Simulation summary

We ran HISS on the •Ge≡Ge3 defect near the SiO2/Ge(001) interface (1.1 Å into the Ge from interface 2, total charge +1, reaction: Ge-H + H on an anion → bare Ge + H2) (remark: one path at one site in one model; the reactants have a lower arrangement; not checked against measurements) and found that its E_IS − [E(DB⁰) + E(H2, gas) + E(h⁺ at Ge VBM)] is -0.45 eV.